Simulation summary

1. Ga5Pd5Sr2 in Pmmm: DFT (r2SCAN) colour CIELAB (L*) 80, colour CIELAB (a*) 4, colour CIELAB (b*) 8, colour CIELAB (C*) 8
2. BaCuNi2 in R3m: DFT (r2SCAN) colour CIELAB (L*) 78, colour CIELAB (a*) 1, colour CIELAB (b*) 1, colour CIELAB (C*) 1
3. YPd4Cu3 in P4/mmm: DFT (r2SCAN) colour CIELAB (L*) 80, colour CIELAB (a*) -1, colour CIELAB (b*) 1, colour CIELAB (C*) 1
4. Ca2GaPd4Sb3 in P-4m2: DFT (r2SCAN) colour CIELAB (L*) 80, colour CIELAB (a*) -3, colour CIELAB (b*) 29, colour CIELAB (C*) 29
5. Cu5Y6Zn in Cmmm: DFT (r2SCAN) colour CIELAB (L*) 69, colour CIELAB (a*) 2, colour CIELAB (b*) 4, colour CIELAB (C*) 4
6. IrPSn in P2_1/c: DFT (r2SCAN) colour CIELAB (L*) 66, colour CIELAB (a*) 3, colour CIELAB (b*) -5, colour CIELAB (C*) 6
7. La3MgS8Y3 in R-3m: DFT (r2SCAN) colour CIELAB (L*) 41, colour CIELAB (a*) 2, colour CIELAB (b*) 11, colour CIELAB (C*) 11
8. Ca2Mg5Zn4 in Immm: DFT (r2SCAN) colour CIELAB (L*) 90, colour CIELAB (a*) 0.00, colour CIELAB (b*) 2, colour CIELAB (C*) 2